Computed values

When a titanium atom occupying a gallium lattice site in wurtzite GaN (charge 0, spin 1/2, about Cs symmetry, nucleus: N with 3 Ga at 1.94 Å and 1 Ti at 2.04 Å, 2.04 Å from the atom with the most spin) is calculated with PBEsol on HSE06 geometries, the isotropic ¹⁴N hyperfine coupling a is -0.25 MHz, the axial ¹⁴N hyperfine coupling b (A∥ = a + 2b) is 0.53 MHz, the quadrupole coupling eQVzz/h of ¹⁴N is -1.31 MHz and the net spin on the atom (in its Voronoi cell) is 0.014 electrons.
When a germanium atom occupying a nitrogen lattice site in beta-Si3N4 (charge 0, spin 1/2, on the N site with 3 Si at a mean 1.73 Å, about C3h symmetry, nucleus: N with 3 Si at 1.76 Å, 2.84 Å from the atom with the most spin, mean of 2 alike) is calculated with HSE06 (remark: this charge is never the stable one), the isotropic ¹⁴N hyperfine coupling a is 22.4 MHz, the axial ¹⁴N hyperfine coupling b (A∥ = a + 2b) is 4.63 MHz, the quadrupole coupling eQVzz/h of ¹⁴N is -2.29 MHz, the field-gradient asymmetry η is 0.00, the net spin on the atom (in its Voronoi cell) is 0.099 electrons and the net s spin on the atom (in its PAW sphere) is 0.008 electrons.
We ran PBEsol on HSE06 geometries on a copper atom occupying a silicon lattice site in sinoite (Si2N2O) (charge 0, spin 3/2, about C1 symmetry, nucleus: N with 2 Si at 1.71 Å and 1 Cu at 1.88 Å, 1.88 Å from the atom with the most spin) and found that its isotropic ¹⁴N hyperfine coupling a is 11.7 MHz, its axial ¹⁴N hyperfine coupling b (A∥ = a + 2b) is 4.23 MHz, its quadrupole coupling eQVzz/h of ¹⁴N is 1.57 MHz and its net spin on the atom (in its Voronoi cell) is 0.414 electrons.
When the aluminum self-interstitial in wurtzite AlN [#186] (charge +2, spin 1/2, about C3v symmetry, nucleus: N with 4 Al at 1.88 to 1.90 Å, 2.71 Å from the atom with the most spin, mean of 3 alike) is calculated with PBEsol on HSE06 geometries (remark: this charge is never the stable one), the isotropic ¹⁴N hyperfine coupling a is 29.6 MHz, the axial ¹⁴N hyperfine coupling b (A∥ = a + 2b) is 3.44 MHz and the net spin on the atom (in its Voronoi cell) is 0.082 electrons.